Calculated properties

When a C dangling bond with three Si back bonds near the interface of SiO₂ on 4H-SiC{0001} polar faces (0.8 Å into the 4H-SiC from interface 2, the C face, (000-1), of 4H-SiC against SiO2, total charge 0, reaction: C-H + H′2 → C-H′ + HH′) is calculated with HISS (remark: one path at one site in one model; the same calculation in HSE06 missed its lab check), the forward barrier is 3.53 eV, the reverse barrier is 3.53 eV and the reaction energy (final less initial state) is 0.00 eV.
We ran PBEsol on r2SCAN geometries on a single interstitial Mo atom in a-Ta₂O₅ (q = 0, ensemble mean over amorphous models, lowest-energy site in each) (remark: not checked against measurements; a learned potential made the glass) and found that its solution energy (against bulk Mo) is 2.61 eV and its solution energy (against a free Mo atom) is -4.50 eV.
When an O atom (bonded to 2 Ga and 1 Zn; to 2 Ga and 2 Zn without the defect; 2.37 Å from the defect) at an O vacancy (charge +2; the missing O was bonded to 2 Ga and 1 Zn; nearest metals Ga at 2.1 Å, Ga at 2.7 Å, Zn at 2.7 Å, Ga at 3.4 Å and Zn at 3.9 Å) in a-InGaZnO₄ (cooling rate 270 K/ps) is calculated with r²SCAN (remark: not checked against measurements; a learned potential made the glass; without the cell's charged background, about 0.2 eV higher per unit of positive charge; with the core hole its sign may differ), the initial-state O 1s binding-energy shift (relative to its element's mean in the defect-free film) is 0.12 eV and the initial-state O 1s binding-energy shift (relative to the same atom without the defect) is 0.27 eV.
We ran HSE06 on a defect pair of O-site C and O-site C in α-quartz SiO₂ (charge -1, spin 1/2, about C1 symmetry, nucleus: Si with 3 O at 1.62 to 1.64 Å and 1 C at 1.80 Å, 1.8 Å from the atom with the most spin) (remark: the isotropic part lacks core polarization) and found that its principal ²⁹Si hyperfine value (smallest in size) is 10.9 MHz, its principal ²⁹Si hyperfine value (middle in size) is 17.7 MHz and its principal ²⁹Si hyperfine value (largest in size) is 18.4 MHz.